{"formula": "Ag2CdSiTeSe3", "sg": "Cm", "case": "Al on Si's site, in the growth that favours it most", "xc": "r²SCAN+rVV10 with HSE06 band edges", "charge-state 0 formation energy (EF at the VB maximum) [eV]": 0.73, "charge-state -1 formation energy (EF at the VB maximum) [eV]": 0.79}
{"formula": "Sr(OH)2", "sg": "Pnma", "case": "(001) surface, ending in OH over H, O and Sr, from the bulk band edges", "xc": "r²SCAN", "VBM depth below vacuum [eV]": 6.24}
{"formula": "IrSiS", "sg": "P21/c", "case": "interstitial H", "xc": "r²SCAN with HSE06 band edges", "remark": "further charges may be stable", "E_ZPL (hole capture, initial charge -1) [eV]": 1.34, "Franck-Condon shift dFC for capture of a hole by a center of charge -1 [eV]": 0.47, "average phonon energy ⟨ħω⟩ for hole trapping at a defect of charge -1 [meV]": 31, "lower bound on the electron–phonon coupling strength (Huang–Rhys S) for hole capture at defect charge -1": 15.5, "classical activation energy for non-radiative capture of a hole by the defect with charge -1 [eV]": 0.39, "free-to-bound emission peak (radiative hole capture, initial q = -1) [eV]": 0.86}
{"formula": "monoclinic rubidium copper trichloride(001) surface", "sg": "C2/c, No. 15", "case": "Cl-terminated, with Cu beneath, from the bulk band edges", "xc": "HSE06", "CBM depth below vacuum [eV]": 5.69}
{"formula": "tetragonal ordered Mg0.5Cd0.5Se", "sg": "P-4m2, No. 115", "case": "electron trapped by its own lattice distortion", "xc": "r²SCAN+rVV10", "remark": "no self-trapped carrier was found", "trapping energy E_trap [eV]": 0.00}
{"formula": "wurtzite GaN", "sg": "P63mc", "case": "Ca on Ga's site next to interstitial Li", "xc": "HSE06", "total magnetisation (charge state +1) [μB]": 1, "total magnetisation (charge state 0) [μB]": 0}
{"formula": "galena (lead(II) sulfide)", "sg": "Fm-3m, No. 225", "case": "Pb(S) defect", "xc": "r²SCAN+rVV10 with HSE06 band edges", "remark": "further charges may be stable", "number of unpaired electrons in the +4 charge state": 0.00, "number of unpaired electrons in the 0 charge state": 2, "number of unpaired electrons in the -1 charge state": 1}
{"formula": "MgCrF6", "sg": "R-3", "case": "(01-12) surface, ending in F over 2 F", "xc": "r²SCAN+U", "specific surface energy [J/m²]": 0.37}
{"formula": "rhombohedral RhCaSr3O6(02-21) surface", "sg": "R-3c, No. 167", "case": "O-terminated, with O, SrCaO (out of SrCaO2) and O beneath, from the bulk band edges", "xc": "r²SCAN", "VBM depth below vacuum [eV]": 4.26}
{"formula": "monoclinic IGZO", "sg": "P2/m, No. 10", "case": "Sn(Ga)–Mg(Zn) complex, ordered alloy", "xc": "PBE0", "binding energy (Mg(Zn)^{×} + Sn(Ga)^{•} ⇌ (Mg(Zn)–Sn(Ga))^{•}, positive means attraction) [eV]": -0.01}
{"formula": "monoclinic Sn2Zn2AsP3", "sg": "C2, No. 5", "case": "Sn(Zn) defect", "xc": "r²SCAN with HSE06 band edges", "trap level Et − Ev (2+/+) [eV]": 1.21, "trap depth Ec − Et (2+/+) [eV]": 0.18, "trap level Et − Ev (+/0) [eV]": 1.22, "trap depth Ec − Et (+/0) [eV]": 0.17}
{"formula": "cubic yttrium iridate", "sg": "Fd-3m, No. 227", "case": "neutral V(Y) defect, Y-rich conditions", "xc": "r²SCAN", "defect formation energy [eV]": 9.00}
{"formula": "CrB-type GaSc(110) surface", "case": "Ga-terminated, with Sc beneath", "xc": "r²SCAN", "workfunction [eV]": 3.84}
{"formula": "triclinic sodium dipotassium citrate(001) surface", "sg": "P-1, No. 2", "case": "H-terminated, with O beneath", "xc": "r²SCAN+rVV10", "vertical relaxation of surface hydrogen (negative towards the centre of the slab) [Å]": -0.01}
{"formula": "cubic dysprosia(201) surface", "case": "O-terminated, with Dy, DyO2, 2 O and O beneath", "xc": "r²SCAN", "vertical relaxation of surface oxygen (negative towards the centre of the slab) [Å]": -0.08}
{"formula": "trigonal GeSiTe3(0001) surface", "sg": "P-31m, No. 162", "case": "terminated by 3 Te, with Si beneath", "xc": "r²SCAN+rVV10", "E_cleav [meV Å⁻²]": 21.5, "direction-averaged surface stress (tensile positive) [N/m]": 0.1}